DFT results

compound & space group & system & functional & static permittivity, as AMSET was given it & polar phonon's effective energy [meV] \\
\hline
chalcopyrite copper aluminium disulphide & - & - & phonons at Γ and the response to a field (r2SCAN) & 7.9 & 53 \\
Cu2 Mg1 Sn1 Te4 & I-42m, #121 & temperature: 600, carriers: holes, doping: 19 & phonons at Γ and the response to a field (r2SCAN+rVV10) & 13.5 & 24 \\
tetradymite-type Bi2Te2Se & R-3m & - & phonons at Γ and the response to a field (r2SCAN+rVV10) & 60.2 & 18 \\
MgZnSi2Sb4 & I-4 & - & phonons at Γ and the response to a field (r2SCAN) & 14.0 & 29 \\
Ca1 Cd2 S3 & Imm2, #44 & - & phonons at Γ and the response to a field (r2SCAN+rVV10) & 7.7 & 38 \\
Al2 Ca3 P4 & C2/c, #15 & - & phonons at Γ and the response to a field (r2SCAN+rVV10) & 16.0 & 36 \\
Cu1 Te2 Y1 & P3m1, #156 & temperature: 600, bands: hse06, carriers: electrons, doping: 19 & phonons at Γ and the response to a field (r2SCAN+rVV10) & 16.6 & 22 \\
As2 Rb2 Si1 & Ibam, #72 & - & phonons at Γ and the response to a field (r2SCAN) & 9.1 & 16 \\
Be1 Cu2 Ge1 S4 & I-4, #82 & temperature: 600, bands: hse06, carriers: holes, doping: 19 & phonons at Γ and the response to a field (r2SCAN) & 9.8 & 48 \\
O14 Ra1 Ta8 & Pbam, #55 & - & phonons at Γ and the response to a field (r2SCAN) & 24.4 & 57 \\
S6 Si1 Sn2 & C2/c, #15 & - & phonons at Γ and the response to a field (r2SCAN+rVV10) & 9.0 & 26 \\
MgHgTeSe & R3m & - & phonons at Γ and the response to a field (r2SCAN+rVV10) & 12.5 & 17 \\